First-principles data

At the DD-RSH-CAM with spin-orbit coupling level, Th2SeS3 (Pmc21, no. 26) shows a calculated lowest direct band-to-band transition energy minus band gap in DD-RSH-CAM of 0.00 eV.

According to r²SCAN+rVV10, AgHg4O4F (P-1) has a mean atomic volume of 15.6 Å^3/atom.

According to r²SCAN+rVV10, CaSi2O8H6 (P1, no. 1) has a mean atomic volume of 9.2 Å^3/atom.

At the r²SCAN+rVV10 level, lithium niobate-type TiMgO3 shows a calculated band-gap energy of 3.89 eV. Experimentally, TiMgO3 (geikielite, R-3) has a band gap of 3.7 eV.